Within DFT-r2SCAN, Cu2CN2 in I4/mmm is found to have a volume per atom of 12 A^3/atom.
Within RPBE, NbW5 in Cmmm (slab: large) (remark: +0.57 eV on another face) is found to have an E_ads(C) from RPBE of 0.91 eV.
ZrSiTe4 in Cmc21 was studied in vdW-DF3-opt2, where its total magnetic moment per atom equals 0.0 μB per atom.
Zr3Nb2Ge3 in P63/mcm was studied in r2SCAN+rVV10, where its total magnetic moment per atom equals 0.0 μB per atom.